DFT results

r2SCAN meta-GGA run on α-phase Ga2O3 (R-3c) where H occupies 1.04% of the O sites, dopant density 6.5 × 10²⁰ cm⁻³, periodic array of neutral dopants, at the undoped r2SCAN lattice, site symmetry 2 (remark: not checked against measurements) finished: mean nearest-neighbour distance of hydrogen = 2.127 angstrom, min. NN distance of H = 1.841 angstrom, longest bond length around H = 2.413 angstrom, off-centre displacement of hydrogen = 0.28 angstrom, average nearest-neighbor distance of the replaced atom in the undoped crystal = 1.999 angstrom